DFT results

PdAu3In6 (P3m1) by r2SCAN → volume per atom 22.8 A^3/atom
A15 Nb3Ir, uniaxial [111] strain of +1% by PET-OMAD-S (machine-learned potential) → E_strain 1.049 meV per atom, uniaxial stress (tension positive) 1.945 GPa
ordered Mo0.75W0.25O3 (Cm) by LDA (remark: doubtful) → hole eff. mass (directional harmonic avg.) 1.664 m0
CuCrCl3Br (P1) by r²SCANh (remark: not the ground state) → calculated electronic band gap 1.43 eV
ordered Cd0.25Zn0.75S0.25Se0.75 (Cm) by LDA → electron band mass 0.09 m0
Sr3Fe2O4Br2 (I4/mmm), keeping the Sr3Fe2O4Cl2 lattice by r2SCAN → compression modulus 93 GPa
Gd3AlO (P-4m2) by HSE06 → volume per atom 22.0 A^3/atom
PbZrO3 (R-3) by r2SCAN → hole eff. mass (directional harmonic avg.) 0.825 m0
MnFeIr2Co2Ga2 (P-4m2) by PBEsol → formation enthalpy -0.26 eV/atom
ZrSe3 (P21/m), +3% biaxial strain in the (001) plane by vdW-DF-C09 → E_strain 14.70 meV per atom, direction-averaged in-plane stress σ_ip (positive for tension) 3.333 GPa
SrRu2S6 (P-31m) by PET-OMAD-S (machine-learned potential) → elastic stiffness c44 63.66 GPa, isotropic Poisson ratio (VRH) 0.254, isotropic aggregate V_P 5.908 km s⁻¹, shear sound speed (polycrystalline) 3.394 km s⁻¹, Debye temperature from elastic wave velocities 423.8 K
Mg2LaSbO6 (R3) by HSE06 → calculated direct band gap 5.236 eV
Pd3Pt2Fe3 (R-3m) by LDA (remark: not the ground state; doubtful: it includes the strain energy of another functional's geometry) → formation enthalpy 0.07 eV/atom
M'-LuTaO4 (P2/c) by RS-DDH → calculated direct band gap 6.422 eV
Mo3ReS6Te2 (Cm) by mBEEF → near-Fermi-level density of states (DOS, window half-width ≈ 0.4 eV) 0.241 states/eV per atom
LaYAl2 (P4/mmm) by PET-OMat-S (machine-learned potential) → VRH shear modulus G 31.05 GPa, VRH-averaged elastic modulus E 78.72 GPa, elastic stiffness c11 70.71 GPa, elastic stiffness c12 48.23 GPa, elastic stiffness c13 48.02 GPa, elastic stiffness c33 79.15 GPa
TaW3SSe7 (P3m1) by rev-vdW-DF2 → volume per atom 20.6 A^3/atom
AlSr2NbO6 (I4/mmm), P4/mmm-type order, 100% pairs of dissimilar atoms by SevenNet-l3i5 (machine-learned potential) → formation enthalpy -2.95 eV/atom
La3Fe2Ge2 (Immm) by PBEsol → formation enthalpy -0.44 eV/atom
CoB2O4 (C2/c), parallel spins by HSE06 → calculated electronic band gap 3.21 eV
ordered InP0.25As0.25Sb0.5 (I-42m) by HSE06 → calculated electronic band gap 0.36 eV
Ru4Co2NiAl7 (C2/m) by HSE06 → near-Fermi-level density of states (DOS, window half-width ≈ 0.4 eV) 0.215 states/eV per atom
YPd2In3 (P6/mmm) by HSE06 → near-Fermi-level density of states (DOS, window half-width ≈ 0.2 eV) 0.363 states/eV per atom
ZrPt5Ag2 (I4/mmm) by r2SCAN → elastic stiffness c33 235.3 GPa, elastic stiffness c44 77.87 GPa, isotropic Poisson ratio (VRH) 0.343, isotropic aggregate V_P 4.140 km s⁻¹, shear sound speed (polycrystalline) 2.024 km s⁻¹, Debye temperature from elastic wave velocities 267.0 K
Cr2Pt2AgAu3 (Fmmm) by HSE06 → volume per atom 16.3 A^3/atom
C10H2Br2O2S2 (C2/c) by rVV10 → electron band mass 3.84 m0
SrPtSn (P2_13) by r2SCAN → formation enthalpy -0.91 eV/atom
In2Y2B3N7 (Imm2) by PET-OMat-S (machine-learned potential) → volume per atom 11.4 A^3/atom
Sc4P3S (Cmmm), (100) plane strained biaxially by -1.6% by vdW-DF-C09 → near-Fermi-level density of states (DOS, window half-width ≈ 0.2 eV) 0.207 states/eV per atom, E_strain 6.561 meV per atom, direction-averaged in-plane stress σ_ip (positive for tension) -3.764 GPa
GeBiTe3 (R-3) by v2-sregTM → hole eff. mass (directional harmonic avg.) 0.271 m0
MoRu2Ni (P4/mmm) by MACE-MPA-0 (machine-learned potential) → VRH shear modulus G 127.9 GPa, VRH-averaged elastic modulus E 334.3 GPa, elastic stiffness c11 434.1 GPa, elastic stiffness c12 209.6 GPa, elastic stiffness c13 233.3 GPa, elastic stiffness c33 376.4 GPa
Mg4IrNiIn2 (P-6m2) by HSE06 → volume per atom 18.9 A^3/atom